| Formula | Case | Theory | Remark | Mean Bader charge ⟨q_Si⟩ of its bonding partners before the recoil [e] |
|---|---|---|---|---|
| H/Si(110) (initially one H atop each surface Si) with 0.8 × 10¹⁴ cm⁻² of added HF | recoil ejection of H from the surface, PKA: H with 1 H–Si bond to the surface, depth from topmost atom: 1.14 Å, direction: outward normal, cell: 1.25 nm², temperature: 0 K | r²SCAN | Bader's method divides the host's own bonds unreliably | 1.35 |